First-principles data

At the r2SCAN level, cubic Sn4Ir4Ca3 (I-43m) shows an EFG V_zz (Ca) of -5.46 ×10²¹ V/m², an asymmetry parameter of the electric field gradient at Ca of 0.00, a magnitude of e²qQ/h at the Ca site of 5.39 MHz, a highest NQR transition frequency for Ca of 1.15 MHz, an EFG V_zz (Sn) of -24.3 ×10²¹ V/m² and an asymmetry parameter of the electric field gradient at Sn of 0.00.
According to r2SCAN, monoclinic Zn2Si2As3P (C2) has an EFG V_zz (P) of -5.43 ×10²¹ V/m² and an asymmetry parameter of the electric field gradient at P of 0.88.
At the r2SCAN level, rhombohedral AlBa2Te3O12 (R-3m) shows an EFG V_zz (Ba) of -0.60 ×10²¹ V/m², an asymmetry parameter of the electric field gradient at Ba of 0.00, a magnitude of e²qQ/h at the Ba site of 3.40 MHz, a highest NQR transition frequency for Ba of 1.70 MHz, an EFG V_zz (Al) of 0.25 ×10²¹ V/m² and an asymmetry parameter of the electric field gradient at Al of 0.00.
At the r2SCAN level, La10Si8O3 (P6/mmm) shows an EFG V_zz (O) of -6.52 ×10²¹ V/m², an asymmetry parameter of the electric field gradient at O of 0.06, a magnitude of e²qQ/h at the O site of 4.04 MHz and a highest NQR transition frequency for O of 1.21 MHz.
At the r2SCAN level, Ta3Ni2Pt3 (Immm) shows an EFG V_zz (Ni) of -2.21 ×10²¹ V/m², an asymmetry parameter of the electric field gradient at Ni of 0.67, a magnitude of e²qQ/h at the Ni site of 8.65 MHz and a highest NQR transition frequency for Ni of 4.64 MHz.
According to r2SCAN, orthorhombic AlY2Ca (Immm) has an EFG V_zz (Al) of -1.01 ×10²¹ V/m², an asymmetry parameter of the electric field gradient at Al of 0.52, a magnitude of e²qQ/h at the Al site of 3.57 MHz and a highest NQR transition frequency for Al of 1.02 MHz.
According to r²SCAN+rVV10, Ba4AsS2Br (P2/m) has an EFG V_zz (As) of 2.54 ×10²¹ V/m², an asymmetry parameter of the electric field gradient at As of 0.39, a magnitude of e²qQ/h at the As site of 19.1 MHz, a highest NQR transition frequency for As of 9.78 MHz, an EFG V_zz (Br) of -4.07 ×10²¹ V/m² and an asymmetry parameter of the electric field gradient at Br of 0.14.
According to r2SCAN, hexagonal Be2Ru (P63/mmc) has an EFG V_zz (Ru) of -0.32 ×10²¹ V/m², an asymmetry parameter of the electric field gradient at Ru of 0.00, a magnitude of e²qQ/h at the Ru site of 3.56 MHz and a highest NQR transition frequency for Ru of 1.07 MHz.
At the r2SCAN level, monoclinic Ca6SrBa10 (C2/m) shows an EFG V_zz (Sr) of -3.05 ×10²¹ V/m², an asymmetry parameter of the electric field gradient at Sr of 0.97, a magnitude of e²qQ/h at the Sr site of 22.5 MHz and a highest NQR transition frequency for Sr of 3.44 MHz.
At the r2SCAN level, orthorhombic VRhPdS4 (Imma) shows an EFG V_zz (Rh) of -2.49 ×10²¹ V/m², an asymmetry parameter of the electric field gradient at Rh of 0.59, an EFG V_zz (V) of -2.94 ×10²¹ V/m², an asymmetry parameter of the electric field gradient at V of 0.94, a magnitude of e²qQ/h at the V site of 3.69 MHz and a highest NQR transition frequency for V of 0.716 MHz.
According to r2SCAN, orthorhombic Al3Zn2Hf3 (Cmcm) has an EFG V_zz (Zn) of 3.38 ×10²¹ V/m², an asymmetry parameter of the electric field gradient at Zn of 0.37, a magnitude of e²qQ/h at the Zn site of 9.96 MHz and a highest NQR transition frequency for Zn of 2.92 MHz.
According to r²SCAN+rVV10, monoclinic NpH2P2O6 (C2/m) has an EFG V_zz (H) of 1.72 ×10²¹ V/m², an asymmetry parameter of the electric field gradient at H of 0.00, a magnitude of e²qQ/h at the H site of 0.119 MHz, a highest NQR transition frequency for H of 0.089 MHz, an EFG V_zz (P) of -2.63 ×10²¹ V/m² and an asymmetry parameter of the electric field gradient at P of 0.02.
At the r2SCAN level, orthorhombic SrSO3 (Pnma) shows an EFG V_zz (Sr) of -3.39 ×10²¹ V/m², an asymmetry parameter of the electric field gradient at Sr of 0.14, a magnitude of e²qQ/h at the Sr site of 25.0 MHz, a highest NQR transition frequency for Sr of 4.16 MHz, an EFG V_zz (S) of -20.4 ×10²¹ V/m² and an asymmetry parameter of the electric field gradient at S of 0.01.
According to r²SCAN+U, ZnNiTiO4 (P4122) has an EFG V_zz (Zn) of 1.04 ×10²¹ V/m², an asymmetry parameter of the electric field gradient at Zn of 0.61, a magnitude of e²qQ/h at the Zn site of 3.06 MHz, a highest NQR transition frequency for Zn of 0.864 MHz, an EFG V_zz (Ni) of 0.64 ×10²¹ V/m² and an asymmetry parameter of the electric field gradient at Ni of 0.19.
At the r2SCAN level, La4Co3RuSi4 (P-4m2) shows an EFG V_zz (Ru) of 1.28 ×10²¹ V/m², an asymmetry parameter of the electric field gradient at Ru of 0.75, a magnitude of e²qQ/h at the Ru site of 14.2 MHz and a highest NQR transition frequency for Ru of 3.93 MHz.
According to r²SCAN+rVV10, monoclinic C12H2F8N2S4 (P21/c) has an EFG V_zz (H) of 3.28 ×10²¹ V/m², an asymmetry parameter of the electric field gradient at H of 0.19, a magnitude of e²qQ/h at the H site of 0.227 MHz, a highest NQR transition frequency for H of 0.181 MHz, an EFG V_zz (N) of -9.74 ×10²¹ V/m² and an asymmetry parameter of the electric field gradient at N of 0.43.
According to r2SCAN, orthorhombic PuPaRbO6 (Imma) has an EFG V_zz (Rb) of -1.14 ×10²¹ V/m², an asymmetry parameter of the electric field gradient at Rb of 0.60, a magnitude of e²qQ/h at the Rb site of 3.67 MHz and a highest NQR transition frequency for Rb of 1.94 MHz.
At the r2SCAN level, Y2PdZn (P21/m) shows an EFG V_zz (Pd) of 7.84 ×10²¹ V/m², an asymmetry parameter of the electric field gradient at Pd of 0.71, a magnitude of e²qQ/h at the Pd site of 125 MHz, a highest NQR transition frequency for Pd of 34.7 MHz, an EFG V_zz (Zn) of 5.24 ×10²¹ V/m² and an asymmetry parameter of the electric field gradient at Zn of 0.10.
According to r2SCAN, Rb2(O2)F2 (P21/c) has an EFG V_zz (Rb) of 6.29 ×10²¹ V/m², an asymmetry parameter of the electric field gradient at Rb of 0.09, a magnitude of e²qQ/h at the Rb site of 20.3 MHz, a highest NQR transition frequency for Rb of 10.2 MHz, an EFG V_zz (O) of 14.5 ×10²¹ V/m² and an asymmetry parameter of the electric field gradient at O of 0.05.
At the r2SCAN level, rhombohedral HfCrSc2S6 (R3) shows an EFG V_zz (Cr) of -5.80 ×10²¹ V/m², an asymmetry parameter of the electric field gradient at Cr of 0.06, a magnitude of e²qQ/h at the Cr site of 21.0 MHz, a highest NQR transition frequency for Cr of 10.5 MHz, an EFG V_zz (Hf) of -8.44 ×10²¹ V/m² and an asymmetry parameter of the electric field gradient at Hf of 0.28.
According to r²SCAN+rVV10, tetragonal Lu2Cs2Sb2S (I4/mmm) has an EFG V_zz (S) of -0.32 ×10²¹ V/m², an asymmetry parameter of the electric field gradient at S of 0.00, a magnitude of e²qQ/h at the S site of 0.534 MHz and a highest NQR transition frequency for S of 0.267 MHz.
At the r2SCAN level, orthorhombic AlPd5Ni2 (Pbam) shows an EFG V_zz (Ni) of -5.72 ×10²¹ V/m², an asymmetry parameter of the electric field gradient at Ni of 0.03, a magnitude of e²qQ/h at the Ni site of 22.4 MHz, a highest NQR transition frequency for Ni of 11.2 MHz, an EFG V_zz (Al) of 1.39 ×10²¹ V/m² and an asymmetry parameter of the electric field gradient at Al of 0.64.
According to r2SCAN, tetragonal Ga3Ni12W (P4/mmm) has an EFG V_zz (W) of 4.92 ×10²¹ V/m² and an asymmetry parameter of the electric field gradient at W of 0.00.
According to r2SCAN, tetragonal ZnPt12Mg3 (P4/mmm) has an EFG V_zz (Zn) of -0.02 ×10²¹ V/m².
At the r2SCAN level, tetragonal AlGa2La3 (P4/mmm) shows an EFG V_zz (Ga) of 0.15 ×10²¹ V/m², an asymmetry parameter of the electric field gradient at Ga of 0.00, a magnitude of e²qQ/h at the Ga site of 0.610 MHz, a highest NQR transition frequency for Ga of 0.305 MHz, an EFG V_zz (Al) of -0.07 ×10²¹ V/m² and an asymmetry parameter of the electric field gradient at Al of 0.00.
At the r²SCAN+U level, monoclinic MoGa2MnO6 (C2/c) shows an EFG V_zz (Mn) of 2.26 ×10²¹ V/m², an asymmetry parameter of the electric field gradient at Mn of 0.77, a magnitude of e²qQ/h at the Mn site of 18.0 MHz, a highest NQR transition frequency for Mn of 4.95 MHz, an EFG V_zz (Ga) of -4.21 ×10²¹ V/m² and an asymmetry parameter of the electric field gradient at Ga of 0.57.
At the r²SCAN+rVV10 level, RbTbSe2 (R-3m) shows an EFG V_zz (Rb) of -5.43 ×10²¹ V/m², an asymmetry parameter of the electric field gradient at Rb of 0.00, a magnitude of e²qQ/h at the Rb site of 17.5 MHz, a highest NQR transition frequency for Rb of 8.76 MHz, an EFG V_zz (Se) of -0.136 ×10²¹ V/m² and an asymmetry parameter of the electric field gradient at Se of 0.00.
At the r²SCAN+rVV10 level, triclinic RbSb2Cl7 (P-1) shows an EFG V_zz (Rb) of -1.28 ×10²¹ V/m², an asymmetry parameter of the electric field gradient at Rb of 0.89, a magnitude of e²qQ/h at the Rb site of 4.14 MHz and a highest NQR transition frequency for Rb of 2.33 MHz.
At the r²SCAN+rVV10 level, orthorhombic LiSbOS (Pca21) shows an EFG V_zz (Li) of 0.31 ×10²¹ V/m², an asymmetry parameter of the electric field gradient at Li of 0.10, a magnitude of e²qQ/h at the Li site of 0.302 MHz, a highest NQR transition frequency for Li of 0.151 MHz, an EFG V_zz (Sb) of -33.9 ×10²¹ V/m² and an asymmetry parameter of the electric field gradient at Sb of 0.42.
At the r2SCAN level, tetragonal SnNiRh2 (I4/mmm) shows an EFG V_zz (Rh) of 3.37 ×10²¹ V/m², an asymmetry parameter of the electric field gradient at Rh of 0.00, an EFG V_zz (Ni) of 4.74 ×10²¹ V/m², an asymmetry parameter of the electric field gradient at Ni of 0.00, a magnitude of e²qQ/h at the Ni site of 18.6 MHz and a highest NQR transition frequency for Ni of 9.29 MHz.
According to r2SCAN, tetragonal SnGa6Mg (P4/mmm) has an EFG V_zz (Mg) of 0.16 ×10²¹ V/m², an asymmetry parameter of the electric field gradient at Mg of 0.00, a magnitude of e²qQ/h at the Mg site of 0.754 MHz, a highest NQR transition frequency for Mg of 0.226 MHz, an EFG V_zz (Sn) of 8.67 ×10²¹ V/m² and an asymmetry parameter of the electric field gradient at Sn of 0.00.
According to r2SCAN, hexagonal Sn2Fe3Ge (P6/mmm) has an EFG V_zz (Fe) of -5.93 ×10²¹ V/m², an asymmetry parameter of the electric field gradient at Fe of 0.56, an EFG V_zz (Sn) of -19.5 ×10²¹ V/m², an asymmetry parameter of the electric field gradient at Sn of 0.00, an EFG V_zz (Ge) of 24.9 ×10²¹ V/m² and an asymmetry parameter of the electric field gradient at Ge of 0.00.